DFT results

crystal	symmetry	case	theory	remark	result
AuCu5	Cmmm	-	r2SCAN+SOC	-	E_f -0.03 eV/atom
In₂GaAl₃Sb₆	P-4m2, No. 115	neutral F interstitial (Fᵢ), 24-atom cell, from the pure elements	hybrid DFT (HSE06)	doubtful: it includes the strain energy of another functional's geometry	defect formation energy -2.50 eV